DFT results

r2SCAN ΔSCF on HSE06 geometries run on monoclinic HfO2(001)/amorphous SiO2 stack, Hf atom (bonded to 6 O at 2.06 to 2.23 Å; 1.9 Å from the defect's centre; 1.5 Å into the monoclinic HfO2 from the interface) at an O vacancy (charge +1; spin moment 1 μB; 0.7 Å into the monoclinic HfO2 from the interface) in a stack (remark: atoms' shifts narrowly missed their lab check; one small model of the interface; the mean of any spin-split line; includes a move of the unpaired electrons, which photoemission may not show; the frozen core made Hf's shifts 21% too large in test molecules) finished: core-level Hf 4f binding-energy shift (relative to the same atom without the defect) = 0.39 eV